Relaxed structures from a DFT study of these cases:
- Si on Ga's site with added H near the interface of Si3N4 on the polar faces of GaN
- Si on Ga's site near the interface of Si3N4 on the polar faces of GaN

They can include metastable forms and reference structures, such as a clean host or a free molecule. Learned potentials proposed many of the starting structures, and made any amorphous part.

A periodic cell (Ga74H22N146Si51), relaxed in r2SCAN:
293
Lattice="11.4786 0 0 -0.4415 11.4701 0 -0.2932 -0.2245 23.9293" pbc="T T T"
H 7.232 10.317 0.018
N 10.159 1.234 0.442
N 0.033 6.631 0.538
N 9.183 4.404 0.684
N 1.687 0.439 0.837
N 6.994 1.967 0.802
N 3.841 2.717 0.838
N 0.763 3.57 0.834
N 6.132 4.981 0.764
N 2.17 8.86 0.821
N 10.537 9.64 0.775
N 4.307 11.093 0.78
N 3.061 5.776 0.857
N 8.301 7.356 0.923
N 5.264 8.079 0.888
N 7.415 10.408 1.006
Ga 8.738 2.501 1.261
Ga 10.133 7.843 1.34
Ga 9.23 10.976 1.314
Ga 0.402 1.684 1.358
Ga 5.694 3.173 1.415
Ga 10.949 4.875 1.418
Ga 4.753 6.264 1.416
Ga 1.787 7.031 1.356
Ga 0.843 10.187 1.376
Ga 6.531 0.277 1.459
Ga 3.376 0.904 1.452
Ga 2.584 4.089 1.466
Ga 7.846 5.56 1.46
Ga 3.919 9.34 1.49
Ga 6.996 8.62 1.554
N 0.351 1.753 3.33
N 8.797 2.509 3.28
N 10.964 4.834 3.335
N 1.695 7.092 3.336
N 10.103 7.849 3.299
N 0.818 10.131 3.348
N 9.218 10.945 3.29
N 6.537 0.2 3.411
N 3.484 0.954 3.397
N 5.657 3.265 3.374
N 2.569 4.005 3.407
N 7.875 5.546 3.377
N 4.818 6.322 3.385
N 3.913 9.369 3.406
N 6.998 8.621 3.457
Ga 1.686 0.467 3.966
Ga 10.093 1.237 3.999
Ga 7.014 2 3.971
Ga 3.902 2.739 4.03
Ga 0.8 3.518 4.004
Ga 9.213 4.272 3.995
Ga 6.103 5.034 4.027
Ga 3.025 5.811 3.981
Ga -0.049 6.604 4
Ga 8.341 7.336 4.001
Ga 2.124 8.864 4.008
Ga 10.531 9.653 3.958
Ga 7.461 10.429 4.017
Ga 5.228 8.09 4.064
Ga 4.345 11.159 4.061
N 1.696 0.497 5.923
N 7.012 1.99 5.943
N 3.024 5.811 5.942
N -0.064 6.585 5.938
N 8.319 7.34 5.932
N 2.131 8.878 5.949
N 10.532 9.65 5.907
N 10.096 1.219 5.965
N 3.907 2.754 5.979
N 0.803 3.529 5.962
N 9.219 4.28 5.953
N 6.117 5.037 5.971
N 5.223 8.104 6
N 7.464 10.413 5.973
N 4.344 11.161 6.006
Ga 10.087 7.871 6.541
Ga 6.564 0.206 6.608
Ga 3.449 0.976 6.619
Ga 0.382 1.745 6.624
Ga 8.771 2.491 6.599
Ga 5.677 3.248 6.598
Ga 2.578 4.032 6.6
Ga 10.983 4.814 6.617
Ga 7.884 5.56 6.576
Ga 4.781 6.306 6.603
Ga 1.707 7.092 6.586
Ga 7.002 8.624 6.588
Ga 3.879 9.373 6.63
Ga 0.821 10.185 6.561
Ga 9.235 10.898 6.633
N 10.034 7.865 8.447
N 7.875 5.567 8.528
N 1.721 7.071 8.52
N 6.987 8.623 8.546
N 0.859 10.265 8.477
N 6.561 0.187 8.571
N 3.467 0.99 8.577
N 0.385 1.764 8.602
N 8.774 2.487 8.556
N 5.676 3.243 8.553
N 2.58 4.023 8.561
N 10.995 4.842 8.582
N 4.787 6.292 8.554
N 3.858 9.354 8.569
N 9.265 10.864 8.604
Ga 9.216 4.301 9.133
Ga 8.336 7.36 9.115
Ga 5.209 8.095 9.142
Ga 10.103 1.196 9.206
Ga 6.999 1.977 9.188
Ga 3.904 2.763 9.216
Ga 0.826 3.547 9.24
Ga 6.124 5.024 9.159
Ga 3.006 5.808 9.187
Ga -0.072 6.708 9.171
Ga 2.029 8.877 9.244
Ga 7.473 10.395 9.194
Ga 4.314 11.134 9.171
Ga 1.714 0.481 9.254
Ga 10.667 9.566 9.251
H 0.318 8.518 9.925
N 9.189 4.33 11.065
N 6.148 5.011 11.117
N 2.973 5.818 11.145
N 8.497 7.434 11.096
N 5.277 8.045 11.085
N 4.28 11.106 11.112
N 10.066 1.209 11.156
N 6.991 1.969 11.162
N 3.889 2.768 11.177
N 0.814 3.549 11.245
N -0.195 6.712 11.166
N 2.196 8.852 11.228
N 7.425 10.401 11.168
N 1.694 0.408 11.261
N 10.472 9.619 11.494
Ga 6.472 0.167 11.713
Ga 8.775 2.544 11.703
Ga 10.937 4.865 11.675
Ga 7.887 5.62 11.724
Ga 4.779 6.262 11.706
Ga 7.016 8.603 11.707
Ga 5.667 3.227 11.776
Ga 1.661 7.087 11.818
Si 10.085 7.902 11.782
Ga 3.965 9.297 11.765
Ga 3.478 0.96 11.855
Ga 0.348 1.711 11.854
Ga 2.593 4.062 11.926
Ga 9.112 10.978 11.92
Ga 0.924 10.078 12.032
H 3.765 1.121 13.442
H 0.224 1.536 13.395
N 6.096 -0.008 13.547
N 9.985 7.737 13.515
N 8.943 2.932 13.559
N 10.79 5.167 13.611
N 8.071 5.75 13.646
N 4.998 6.096 13.603
N 6.981 8.258 13.586
N 1.404 7.117 13.745
N 2.94 4.267 13.802
N 4.069 8.675 13.763
N 5.57 3.132 13.864
N 9.013 -0.013 13.961
H -0.026 4.492 14.029
N 1.57 9.799 13.979
H 6.54 3.378 14.094
Si 9.141 4.546 14.098
Si 8.381 7.391 14.139
Si 5.489 7.597 14.2
H 4.272 9.61 14.152
Si -0.203 6.795 14.256
Si 4.546 4.64 14.356
H 0.446 2.637 14.464
Si 2.391 8.326 14.491
H 9.309 10.959 14.511
Si 5.575 1.321 14.571
Si 6.944 11.177 14.627
Si 8.822 1.704 14.727
N 0.548 3.376 15.167
N 7.236 1.372 15.286
Si 2.17 3.89 15.271
Si 0.898 10.584 15.266
N 1.516 0.792 15.511
N 10.671 10.625 15.685
N 3.365 2.724 15.848
N 9.193 4.306 15.764
N 8.489 7.872 15.827
N 4.646 0.44 15.906
N 10.088 1.818 15.922
N 5.705 7.63 15.911
N 6.58 10.162 15.924
N -0.397 6.787 15.999
N 4.703 4.821 16.086
Si 10.608 3.44 16.186
N 2.809 8.025 16.177
Si -0.107 0.789 16.286
Si 3.015 1.162 16.285
H 9.037 5.096 16.376
N 1.947 5.245 16.395
Si 7.045 8.582 16.435
Si 9.806 7.582 16.895
Si 4.383 7.911 16.906
N 1.294 10.016 16.907
Si 5.266 10.852 16.922
Si 4.534 3.33 16.982
H 6.416 2.047 17.059
Si 3.442 5.383 17.202
Si 0.496 5.743 17.15
Si -0.358 10.187 17.309
N 4.253 9.56 17.535
N 11.07 4.204 17.616
Si 2.515 9.151 17.61
N 5.692 2.348 17.718
H 6.81 6.031 17.834
N 2.589 1.341 17.931
N 10.301 8.906 17.942
N -0.143 0.305 18.009
N 9.394 6.428 18.079
N 4.066 6.683 18.103
N 7.099 8.755 18.148
N 6.855 0.108 18.17
N 3.49 3.99 18.196
H 2.048 0.599 18.348
N 0.602 6.742 18.58
H 8.742 2.129 18.662
Si 7.925 5.979 18.792
Si 2.668 2.72 18.939
Si 7.375 10.35 18.879
N 9.646 2.195 19.122
Si 10.062 3.876 19.057
Si 5.915 1.264 19.15
N 8.356 4.416 19.335
N 2.11 8.837 19.341
Si 10.365 0.675 19.426
Si 10.565 6.503 19.367
N 8.98 10.662 19.505
Si 10.109 9.286 19.648
Si 6.505 8.115 19.718
Si 4.279 6.264 19.826
N 4.977 -0.074 19.949
Si 1.604 7.257 19.942
N 1.293 3.017 19.964
N 3.811 2.292 20.122
N 10.929 4.972 20.074
N 5.428 4.891 20.164
N 7.499 6.849 20.244
N 2.564 5.849 20.268
N 9.898 7.759 20.315
N 4.897 7.913 20.27
N 6.641 9.744 20.314
N 6.401 2.464 20.366
Si 7.116 4.028 20.438
N 2.143 0.309 20.511
Si 1.124 4.644 20.614
N -0.027 9.879 20.598
Si 1.72 10.054 20.588
Si 3.776 0.732 20.798
Si 4.896 3.358 20.756
Si 4.782 9.728 20.804
N 10.989 0.926 21.139
Si 1.13 1.589 21.058
H -0.387 10.692 21.116
Si 8.695 7.36 21.471
H 0.165 8.225 21.52
N 0.704 7.359 21.558
N 3.141 9.87 21.678
Si 7.263 10.086 21.916
N 8.364 0.278 22.146
N 7.364 4.294 22.174
N 0.774 4.824 22.32
N 8.207 8.738 22.315
N 4.519 3.632 22.412
N 9.547 6.018 22.361
N 5.533 10.141 22.402
H 7.565 0.813 22.507
N 4.081 0.934 22.473
Si 9.803 1.254 22.505
N 1.678 2.297 22.537
N 10.122 3.029 22.517
H 5.498 6.114 22.561
Si -0.163 6.232 22.65
Si 8.969 4.389 22.839
Si 5.787 4.717 22.946
Si 3.431 2.402 23.048
Si 0.382 3.348 23.044
Si 4.056 10.824 22.962
H 1.939 8.635 23.729
H 10.171 9.401 23.683
H 7.949 7.282 23.842
H 5.007 7.906 23.798

A periodic cell (Ga74H22N146Si51, charge +2), relaxed in r2SCAN:
293
Lattice="11.4786 0 0 -0.4415 11.4701 0 -0.2932 -0.2245 23.9293" pbc="T T T"
H 7.214 10.313 0.022
N 10.152 1.232 0.445
N 0.026 6.627 0.545
N 9.179 4.403 0.687
N 1.676 0.432 0.848
N 6.984 1.967 0.805
N 3.832 2.713 0.845
N 0.756 3.564 0.839
N 6.123 4.981 0.768
N 2.157 8.857 0.834
N 10.528 9.635 0.784
N 4.296 11.09 0.785
N 3.048 5.773 0.874
N 8.294 7.353 0.926
N 5.25 8.077 0.895
N 7.404 10.405 1.01
Ga 8.73 2.5 1.244
Ga 10.125 7.837 1.339
Ga 9.219 10.972 1.306
Ga 6.518 0.276 1.448
Ga 0.393 1.679 1.356
Ga 5.682 3.173 1.408
Ga 10.944 4.872 1.416
Ga 4.743 6.261 1.413
Ga 1.775 7.029 1.361
Ga 0.83 10.181 1.382
Ga 3.364 0.9 1.453
Ga 2.574 4.082 1.466
Ga 7.838 5.557 1.455
Ga 6.986 8.614 1.547
Ga 3.905 9.338 1.492
N 0.342 1.741 3.34
N 8.782 2.506 3.272
N 10.954 4.829 3.341
N 10.091 7.843 3.311
N 9.202 10.938 3.296
N 6.515 0.198 3.405
N 3.457 0.948 3.41
N 5.638 3.26 3.374
N 2.555 4.002 3.416
N 7.861 5.544 3.38
N 4.8 6.317 3.391
N 1.68 7.091 3.354
N 3.893 9.364 3.417
N 0.8 10.122 3.365
N 6.984 8.611 3.457
Ga 6.999 1.998 3.948
Ga 1.665 0.45 3.977
Ga 10.076 1.239 3.978
Ga 3.885 2.734 4.023
Ga 0.787 3.508 3.994
Ga 9.198 4.267 3.977
Ga 6.087 5.029 4.013
Ga 3.008 5.808 3.976
Ga -0.063 6.598 4.002
Ga 8.33 7.331 3.995
Ga 2.106 8.861 4.016
Ga 10.513 9.647 3.958
Ga 7.436 10.425 3.988
Ga 4.326 11.158 4.049
Ga 5.213 8.083 4.051
N 6.99 1.988 5.931
N 9.199 4.276 5.943
N 8.313 7.337 5.944
N 10.503 9.646 5.934
N 1.666 0.455 5.968
N 10.075 1.227 5.952
N 3.881 2.742 5.985
N 0.788 3.509 5.964
N 6.095 5.031 5.965
N 2.997 5.809 5.956
N -0.078 6.575 5.96
N 5.206 8.095 5.998
N 2.109 8.875 5.981
N 7.424 10.411 5.951
N 4.318 11.16 6.004
Ga 10.076 7.86 6.541
Ga 6.535 0.212 6.579
Ga 3.423 0.966 6.613
Ga 0.359 1.73 6.613
Ga 8.744 2.492 6.574
Ga 5.655 3.242 6.577
Ga 2.557 4.025 6.59
Ga 10.963 4.789 6.586
Ga 7.862 5.55 6.551
Ga 4.762 6.296 6.585
Ga 1.691 7.087 6.593
Ga 6.986 8.621 6.557
Ga 3.875 9.373 6.602
Ga 0.785 10.15 6.599
Ga 9.181 10.919 6.568
N 8.744 2.494 8.542
N 5.649 3.237 8.54
N 7.858 5.562 8.51
N 4.761 6.283 8.545
N 10.069 7.869 8.494
N 6.985 8.617 8.526
N 9.164 10.917 8.541
N 6.517 0.2 8.554
N 3.414 0.967 8.588
N 0.367 1.725 8.61
N 2.554 4.026 8.561
N 10.978 4.801 8.566
N 1.684 7.103 8.567
N 3.871 9.358 8.559
N 0.765 10.138 8.613
Ga 9.187 4.294 9.116
Ga 6.103 5.014 9.142
Ga -0.09 6.615 9.119
Ga 8.317 7.341 9.09
Ga 5.216 8.071 9.107
Ga 10.456 9.639 9.129
Ga 10.065 1.218 9.18
Ga 6.974 1.981 9.173
Ga 3.88 2.761 9.193
Ga 0.818 3.513 9.234
Ga 2.988 5.804 9.193
Ga 2.114 8.879 9.218
Ga 7.399 10.402 9.16
Ga 4.296 11.147 9.163
Ga 1.676 0.434 9.266
N 9.192 4.337 11.049
N 10.057 1.2 11.137
N 6.137 4.999 11.104
N -0.181 6.758 11.101
N 8.447 7.378 11.066
N 5.288 8.008 11.051
N 7.355 10.391 11.139
N 4.248 11.101 11.116
N 6.985 1.967 11.152
N 3.896 2.809 11.158
N 0.809 3.542 11.246
N 2.957 5.835 11.15
N 2.189 8.863 11.207
N 10.223 9.52 11.195
N 1.707 0.44 11.283
H -0.322 9.827 11.458
Ga 6.439 0.179 11.72
Ga 8.768 2.556 11.69
Ga 10.941 4.871 11.655
Ga 7.862 5.592 11.726
Ga 4.775 6.24 11.709
Si 10.016 7.811 11.718
Ga 7.008 8.582 11.692
Ga 4.039 9.255 11.735
Ga 5.676 3.234 11.779
Ga 1.657 7.1 11.831
Ga 3.526 1.059 11.85
Ga 0.32 1.722 11.88
Ga 2.585 4.079 11.939
Ga 8.99 11.022 11.883
Ga 1.535 10.301 12.254
H 3.642 1.095 13.428
H 0.204 1.503 13.409
N 8.971 2.942 13.537
N 9.999 7.772 13.454
N 6.1 0.023 13.557
N 10.815 5.198 13.581
N 8.098 5.764 13.634
N 5.026 6.087 13.597
N 6.996 8.264 13.566
N 1.411 7.168 13.74
N 4.107 8.657 13.741
N 2.955 4.283 13.8
N 9.034 -0.031 13.916
N 5.588 3.128 13.873
H 0.001 4.525 14.009
H 6.559 3.389 14.087
Si 9.166 4.558 14.087
Si 8.398 7.41 14.128
H 4.311 9.592 14.132
N 1.722 9.839 14.062
Si -0.194 6.824 14.248
Si 5.524 7.582 14.203
Si 4.561 4.641 14.369
H 0.47 2.647 14.459
Si 2.462 8.294 14.528
H 9.336 10.945 14.464
Si 5.642 1.347 14.622
Si 6.964 11.173 14.62
Si 8.864 1.714 14.711
N 0.563 3.402 15.141
N 7.295 1.371 15.285
Si 2.186 3.905 15.275
Si 0.95 10.604 15.32
N 1.548 0.808 15.514
N 9.218 4.307 15.746
N 10.717 10.619 15.675
N 3.39 2.744 15.843
N 8.514 7.894 15.807
N 4.682 0.466 15.913
N 10.127 1.819 15.893
N 5.734 7.635 15.905
N 6.6 10.169 15.917
N -0.388 6.803 15.981
N 4.718 4.84 16.09
Si 10.634 3.446 16.178
N 2.847 8.011 16.189
Si -0.083 0.788 16.291
Si 3.048 1.187 16.293
H 9.044 5.085 16.371
N 1.959 5.262 16.388
Si 7.07 8.593 16.438
Si 9.817 7.589 16.895
Si 4.423 7.91 16.923
N 1.32 10.005 16.927
Si 5.293 10.862 16.935
Si 4.553 3.35 16.995
H 6.459 2.088 17.095
Si 0.507 5.751 17.149
Si 3.45 5.397 17.21
Si -0.342 10.183 17.318
N 4.276 9.564 17.529
N 11.088 4.209 17.606
Si 2.546 9.147 17.639
N 5.709 2.368 17.729
H 6.823 6.03 17.826
N 2.606 1.354 17.93
N 10.307 8.908 17.939
N -0.13 0.305 18.001
N 9.404 6.426 18.066
N 4.088 6.689 18.112
N 7.112 8.761 18.145
N 6.864 0.117 18.174
N 3.495 4.001 18.195
H 2.087 0.601 18.357
N 0.612 6.753 18.573
H 8.727 2.136 18.715
Si 7.935 5.978 18.789
Si 2.683 2.728 18.946
Si 7.385 10.358 18.886
N 9.664 2.199 19.103
Si 10.073 3.879 19.055
Si 5.915 1.271 19.165
N 8.368 4.417 19.335
Si 10.375 0.678 19.426
Si 10.575 6.506 19.364
N 2.128 8.834 19.35
N 8.992 10.667 19.499
Si 6.515 8.117 19.722
Si 10.114 9.287 19.652
Si 4.292 6.264 19.842
Si 1.612 7.256 19.95
N 4.984 -0.079 19.952
N 1.31 3.019 19.97
N 3.839 2.285 20.11
N 10.944 4.975 20.067
N 5.437 4.889 20.17
N 7.509 6.848 20.239
N 2.572 5.849 20.269
N 9.902 7.758 20.31
N 4.908 7.915 20.276
N 6.651 9.745 20.316
N 6.419 2.464 20.378
Si 7.126 4.034 20.443
N 2.151 0.311 20.507
Si 1.135 4.644 20.62
N -0.018 9.88 20.592
Si 1.729 10.056 20.595
Si 3.785 0.729 20.8
Si 4.91 3.355 20.767
Si 4.79 9.725 20.812
N 10.996 0.927 21.136
Si 1.137 1.588 21.061
H -0.378 10.695 21.108
Si 8.701 7.359 21.471
H 0.168 8.223 21.519
N 0.707 7.358 21.559
N 3.146 9.869 21.683
Si 7.269 10.085 21.921
N 8.369 0.277 22.14
N 7.364 4.302 22.179
N 0.777 4.822 22.325
N 8.214 8.736 22.317
N 4.517 3.631 22.418
N 9.552 6.017 22.36
N 5.538 10.141 22.408
H 7.563 0.82 22.474
N 4.083 0.935 22.476
Si 9.804 1.253 22.501
N 1.677 2.293 22.543
N 10.121 3.028 22.518
H 5.491 6.119 22.566
Si -0.161 6.23 22.65
Si 8.97 4.39 22.839
Si 5.784 4.722 22.947
Si 0.381 3.345 23.045
Si 4.056 10.823 22.964
Si 3.429 2.4 23.052
H 1.923 8.632 23.741
H 10.165 9.393 23.692
H 7.947 7.28 23.843
H 4.99 7.904 23.804

A periodic cell (Ga74H22N146Si51, charge +2), relaxed in r2SCAN:
293
Lattice="11.4786 0 0 -0.4415 11.4701 0 -0.2932 -0.2245 23.9293" pbc="T T T"
H 7.256 10.293 0.025
N 10.163 1.23 0.445
N 0.036 6.627 0.545
N 9.187 4.401 0.688
N 1.691 0.429 0.85
N 6.998 1.962 0.808
N 3.844 2.71 0.845
N 0.766 3.564 0.84
N 6.135 4.977 0.77
N 2.174 8.852 0.831
N 10.543 9.632 0.786
N 4.308 11.088 0.783
N 3.064 5.769 0.872
N 8.309 7.349 0.932
N 5.271 8.073 0.898
N 7.423 10.399 1.015
Ga 8.744 2.495 1.249
Ga 10.139 7.835 1.344
Ga 9.237 10.969 1.313
Ga 6.535 0.267 1.445
Ga 0.406 1.676 1.354
Ga 5.696 3.168 1.409
Ga 10.953 4.87 1.417
Ga 4.758 6.257 1.415
Ga 1.79 7.024 1.356
Ga 0.848 10.176 1.381
Ga 3.38 0.897 1.453
Ga 2.587 4.079 1.466
Ga 7.849 5.554 1.461
Ga 3.924 9.334 1.489
Ga 7.004 8.61 1.557
N 0.36 1.732 3.34
N 8.803 2.496 3.279
N 10.972 4.82 3.343
N 1.702 7.079 3.349
N 10.113 7.836 3.314
N 9.227 10.929 3.302
N 6.542 0.187 3.408
N 3.482 0.939 3.409
N 5.661 3.252 3.376
N 2.576 3.992 3.414
N 7.882 5.538 3.386
N 4.824 6.308 3.393
N 3.92 9.355 3.415
N 0.824 10.113 3.364
N 7.011 8.606 3.467
Ga 1.689 0.443 3.972
Ga 10.098 1.227 3.987
Ga 7.019 1.987 3.953
Ga 3.908 2.725 4.023
Ga 0.808 3.498 3.992
Ga 9.217 4.258 3.981
Ga 6.11 5.019 4.018
Ga 3.032 5.797 3.974
Ga -0.04 6.588 4
Ga 8.356 7.324 4.004
Ga 2.133 8.849 4.008
Ga 10.539 9.638 3.962
Ga 7.464 10.418 4.002
Ga 4.352 11.149 4.049
Ga 5.24 8.074 4.053
N 7.016 1.975 5.939
N 9.223 4.262 5.949
N 10.541 9.631 5.938
N 1.696 0.447 5.959
N 10.1 1.208 5.968
N 3.911 2.73 5.983
N 0.816 3.492 5.961
N 6.126 5.019 5.971
N 3.032 5.79 5.952
N -0.049 6.557 5.955
N 8.348 7.329 5.955
N 5.245 8.082 6
N 2.147 8.853 5.967
N 7.465 10.401 5.972
N 4.352 11.148 6.004
Ga 10.116 7.846 6.548
Ga 6.566 0.198 6.589
Ga 3.453 0.953 6.609
Ga 0.387 1.714 6.616
Ga 8.77 2.478 6.58
Ga 5.68 3.231 6.584
Ga 2.585 4.008 6.588
Ga 10.992 4.77 6.582
Ga 7.891 5.542 6.558
Ga 4.793 6.285 6.588
Ga 1.723 7.067 6.581
Ga 7.02 8.611 6.572
Ga 3.91 9.356 6.595
Ga 0.833 10.136 6.583
Ga 9.228 10.895 6.597
N 7.891 5.563 8.518
N 4.797 6.274 8.547
N 1.72 7.064 8.546
N 10.128 7.851 8.502
N 7.029 8.614 8.548
N 3.918 9.338 8.545
N 6.557 0.181 8.572
N 3.446 0.95 8.58
N 0.387 1.703 8.613
N 8.768 2.478 8.554
N 5.673 3.226 8.55
N 2.582 3.998 8.559
N 11.006 4.769 8.558
N 0.852 10.122 8.568
N 9.242 10.873 8.599
Ga 9.215 4.288 9.108
Ga 6.134 5.007 9.146
Ga -0.045 6.573 9.114
Ga 8.371 7.344 9.099
Ga 5.254 8.063 9.122
Ga 10.089 1.203 9.189
Ga 6.994 1.97 9.177
Ga 3.902 2.733 9.206
Ga 0.846 3.488 9.235
Ga 3.025 5.776 9.184
Ga 2.167 8.834 9.197
Ga 10.59 9.601 9.155
Ga 7.456 10.396 9.177
Ga 4.318 11.125 9.156
Ga 1.708 0.415 9.266
N 9.207 4.372 11.044
N 6.163 4.993 11.11
N 3.004 5.781 11.137
N -0.131 6.661 11.097
N 8.517 7.425 11.074
N 5.31 8.026 11.065
N 4.228 11.074 11.107
N 10.041 1.262 11.161
N 6.989 1.96 11.165
N 3.891 2.74 11.17
N 0.829 3.504 11.248
N 2.215 8.782 11.16
N 10.748 9.362 11.208
N 7.381 10.415 11.181
N 1.672 0.373 11.266
H 10.091 10.055 11.557
Ga 6.358 0.185 11.724
Ga 8.736 2.655 11.7
Ga 10.973 4.828 11.67
Ga 7.88 5.629 11.725
Ga 4.802 6.245 11.703
Si 10.129 7.764 11.72
Ga 7.034 8.589 11.71
Ga 3.983 9.246 11.743
Ga 5.653 3.225 11.783
Ga 1.704 7.034 11.814
Ga 3.448 0.958 11.868
Ga 0.353 1.689 11.884
Ga 2.61 4.036 11.934
Ga 1.07 10.045 12.03
Ga 9.1 -0.046 12.085
H 3.684 1.103 13.443
H 0.181 1.489 13.412
N 10.011 7.769 13.454
N 6.092 0.073 13.571
N 8.916 2.974 13.561
N 10.804 5.189 13.59
N 8.09 5.79 13.635
N 5.015 6.111 13.596
N 6.99 8.283 13.574
N 1.418 7.127 13.721
N 4.075 8.689 13.734
N 2.945 4.288 13.798
N 5.561 3.156 13.86
N 8.974 0.065 14.018
H -0.018 4.516 14.033
N 1.572 9.802 13.954
H 6.533 3.402 14.083
Si 9.152 4.589 14.1
Si 8.398 7.433 14.126
H 4.269 9.624 14.125
Si -0.186 6.818 14.248
Si 5.501 7.614 14.198
Si 4.546 4.666 14.363
H 0.451 2.646 14.47
Si 2.404 8.329 14.488
H 9.317 11.028 14.518
Si 5.55 1.384 14.62
Si 6.903 11.243 14.689
Si 8.786 1.808 14.798
N 0.55 3.401 15.151
Si 0.89 10.601 15.244
N 7.211 1.434 15.339
Si 2.177 3.909 15.271
N 1.514 0.808 15.497
N 10.657 10.651 15.652
N 3.374 2.735 15.837
N 9.202 4.322 15.757
N 8.503 7.912 15.804
N 4.635 0.457 15.918
N 10.092 1.853 15.928
N 5.71 7.658 15.901
N 6.567 10.187 15.934
N -0.397 6.807 15.979
N 4.7 4.838 16.086
Si 10.627 3.468 16.193
N 2.817 8.037 16.159
Si -0.107 0.807 16.285
Si 3.005 1.18 16.291
H 9.013 5.088 16.394
N 1.948 5.268 16.381
Si 7.051 8.605 16.437
Si 9.805 7.597 16.891
Si 4.386 7.926 16.907
N 1.278 10.011 16.87
Si 4.531 3.348 16.992
Si 5.251 10.869 16.952
H 6.423 2.08 17.088
Si 0.5 5.765 17.148
Si 3.437 5.401 17.205
Si -0.373 10.197 17.288
N 4.238 9.572 17.531
N 11.082 4.228 17.616
Si 2.502 9.162 17.605
N 5.681 2.366 17.731
H 6.812 6.038 17.827
N 2.564 1.364 17.926
N 10.292 8.921 17.929
N -0.147 0.312 17.991
N 9.392 6.435 18.064
N 4.064 6.7 18.098
N 7.098 8.77 18.143
N 6.843 0.124 18.177
N 3.475 4.006 18.19
H 2.03 0.621 18.352
N 0.6 6.765 18.569
H 8.72 2.151 18.725
Si 7.925 5.988 18.79
Si 2.665 2.735 18.946
Si 7.372 10.367 18.884
N 9.659 2.21 19.11
Si 10.066 3.89 19.064
Si 5.899 1.28 19.167
N 8.36 4.427 19.335
N 2.101 8.853 19.329
Si 10.366 0.686 19.423
Si 10.564 6.517 19.361
N 8.98 10.677 19.495
Si 10.106 9.299 19.644
Si 6.505 8.124 19.719
Si 4.278 6.276 19.83
Si 1.6 7.272 19.941
N 4.972 -0.072 19.95
N 1.298 3.03 19.974
N 3.828 2.292 20.105
N 10.936 4.989 20.071
N 5.425 4.899 20.163
N 7.5 6.857 20.239
N 2.561 5.863 20.262
N 9.892 7.77 20.304
N 4.896 7.923 20.266
N 6.642 9.752 20.314
N 6.408 2.474 20.375
Si 7.118 4.041 20.442
N 2.14 0.321 20.505
Si 1.128 4.657 20.62
N -0.031 9.89 20.59
Si 1.716 10.066 20.585
Si 3.774 0.735 20.799
Si 4.899 3.366 20.761
Si 4.779 9.732 20.806
N 10.989 0.933 21.135
Si 1.129 1.596 21.063
H -0.392 10.7 21.112
Si 8.695 7.369 21.471
H 0.157 8.232 21.517
N 0.699 7.369 21.554
N 3.135 9.874 21.675
Si 7.26 10.093 21.918
N 8.363 0.284 22.143
N 7.364 4.306 22.177
N 0.776 4.83 22.325
N 8.207 8.745 22.317
N 4.516 3.635 22.416
N 9.548 6.026 22.362
N 5.529 10.142 22.403
H 7.56 0.828 22.483
N 4.078 0.936 22.474
Si 9.802 1.257 22.501
N 1.677 2.298 22.543
N 10.123 3.033 22.52
H 5.491 6.119 22.57
Si -0.163 6.237 22.65
Si 8.971 4.395 22.839
Si 5.786 4.722 22.949
Si 0.383 3.351 23.046
Si 4.052 10.824 22.961
Si 3.43 2.402 23.052
H 1.941 8.629 23.738
H 10.179 9.392 23.694
H 7.96 7.273 23.85
H 5.016 7.9 23.807
